DFT results

At the r2SCAN level, BN: monolayer hexagonal BN with 2 C and 1 Si added, and 1 B and 1 N removed, structure abffad shows a ΔE vs. initial structure of -2.79 eV. At the r2SCAN level, tetragonal FO₄Rb₃W in I4/mcm, No. 140 shows an E_ST (electron) of 1.42 eV, a self-trapped electron level depth of 3.17 eV and an energy level below the CBM of an electron self-trapped on W of 3.17 eV.